First-principles data

## inward transport of hydrogen atoms at the (110)-oriented copper surface, 1.8 H atoms/nm², from its most stable site on the surface to that up to 2.15 Å deep
BEEF-vdW on rescaled rev-vdW-DF2 geometries results
zero-point-exclusive overall barrier height: 0.85 eV

## Mo (molybdenum) [Im-3m], free-standing (110) slab, 0.67 nm thick,, 3 atomic layers, with 7.1 F atoms/nm² adsorbed in an ordered layer on the top face, 300 K, current along [1-1-1], by projection on atomic spheres
r2SCAN results
fraction of the ballistic conductance carried by the adsorbed F atoms: 1.4 %
relative contribution of atomic layer 1 from the top to the ballistic conductance: 32.7 %
relative contribution of atomic layer 2 from the top to the ballistic conductance: 20.8 %
relative contribution of atomic layer 3 from the top to the ballistic conductance: 45.0 %

## Cl/Ge(100), coverage 3.1 Cl nm⁻², adsorbed on the clean p(2×2) buckled-dimer reconstruction, 1.28 nm² cell
r2SCAN+rVV10 results
remark: this method missed its lab check on level shifts
vacuum potential energy step change from the unmodified surface, relative to the deep-slab potential: 0.88 eV

## Si4O5N2 glass, one NH3 molecule, at one cell's lowest site, centred 2.17 Å from the nearest atom of the undisturbed glass, closest contact N to Si 1.98 Å, at rest
r2SCAN+rVV10 results
remark: a learned potential made the glass
net charge of the molecule from Bader analysis: 0.05 e
max. bond length (molecule): 1.028 angstrom
max. glass-atom displacement: 0.32 angstrom
glass deformation energy E_def: 1.23 eV

## a 5-layer stack of WS2 in AbA BcB AbA BaB AbA stacking, sites lettered from the bottom, anions in capitals
optB86b-vdW results
remark: not checked against measurements
lattice constant (fixed at the monolayer value): 3.168 angstrom
binding energy per pair of adjacent layers: 25.26 meV Å⁻²
electrostatic potential difference (vacuum above minus vacuum below): 0.1 mV
vertical 2D polarization (up is positive): 0.001 pC/m

## the aqueous cleavage of the Si-H bond of SiH(SiH3)2-H (a cluster model of silicon) by HO2⁻ (keeping its O-O bond), 3 further explicit waters, etchant at 1 mol/L, associative path
ωB97M-V/SMD//B3LYP-D4 results
remark: this method missed its lab check; the change with temperature is unreliable
maximum Gibbs energy rise from the reactants or any minimum to a later transition state at 80 °C: 85.3 kJ mol⁻¹
per-bond log10 TST rate (rate in s⁻¹) for 1 M etchant at T = 80 °C: 0.2

## the gas-phase reaction InEt → In + Et
r2SCAN-D4//PBE0-D3(BJ) results
remark: not checked against measurements; spin-orbit coupling is treated only roughly
bond-breaking enthalpy at 298 K: 169.2 kJ mol⁻¹

## gaseous RuI4⁺, doublet, cation of: ruthenium tetraiodide
PBE0-D3(BJ)//ωB97X-D3(BJ) results
relative electronic energy of the quartet state (doublet = 0): 0.23 eV

## fluorinated m-HfO2(-111) slab with 18.3 F atoms per nm² of surface, surface Hf atom (bonded to 3 O and 4 F, and to S of the adsorbate; 2.1 Å below the adsorbate-free surface's top heavy atom) beside intact adsorbed EtSH, coverage 0.76 per nm²
HSE06 ΔSCF on r2SCAN+rVV10 geometries results
remark: its lab check passed, but had no case like this; the surface is metastable, as it has a lower form; a bond of the surface opens; less sure for a transition metal in a compound
Hf 4f7/2 core-level shift with respect to the substrate line: 0.88 eV

## HfO2 with the monoclinic P21/c structure and 3.12% cationic substitution by C, stress-free, one quasi-random Hf31CO64 cell
PBEsol results
remark: not checked against measurements
smallest of the three pseudocubic lattice parameters: 5.115 angstrom
pseudocubic lattice parameter bpc, with apc ≤ bpc ≤ cpc: 5.160 angstrom
longest edge of the pseudocubic cell: 5.283 angstrom

## the gas-phase dissociative electron attachment e⁻ + PBr2 → PBr⁻ + Br
CCSD(T)//ωB97X-D3(BJ) results
remark: not checked against measurements
thermodynamic energy threshold E_thr at 0 K: 1.30 eV

## RuH(PF2)(ads) → RuH(ads) + PF2(ads) on Ru(0001)
harmonic transition-state theory on RPBE//rev-vdW-DF2 results
log10(kf/s⁻¹) at 200 °C: 8.0
log10(kf/s⁻¹) at 300 °C: 8.9
log10(kf/s⁻¹) at 400 °C: 9.5
log10 of the reverse rate coefficient in s⁻¹ per surface site at 300 °C, for unit coverages of the reacting species: 10.3